AgPtSbO6 (P-31c, no. 163) by DFT-r2SCAN -> formation energy per atom -0.76 eV per atom
Zr4InC2S (P-6m2) by DFT-r2SCAN -> formation energy per atom -1.20 eV per atom
La3SbN (P6_3/mmc, no. 194) by r2SCAN+rVV10 -> formation energy per atom -1.28 eV per atom
BaCeAgSe3 (Cmcm, no. 63) by r2SCAN+rVV10 -> formation energy per atom -1.82 eV per atom
Au2SbTe (R-3m) by DFT-r2SCAN -> formation energy per atom -0.03 eV per atom
CsLiPuTe3 (Cmcm, no. 63) by r2SCAN+rVV10 -> formation energy per atom -1.25 eV per atom
Ba2B5O9(OH) (P21/c) by DFT-r2SCAN -> formation energy per atom -2.73 eV per atom
SrMg2Cu2 (C2/m, no. 12) by DFT-r2SCAN -> formation energy per atom -0.07 eV per atom